Simulation summary

[RPBE] vacancy-mediated diffusion of substitutional Ti paired with a vacancy on the Rh sublattice along the Σ3 (112)[1-10] symmetric tilt boundary of CsCl-type RhAl (remark: not checked against measurements; not relaxed in its magnetic state): segregation energy from the same defect in bulk RhAl (negative if bound) = -0.82 eV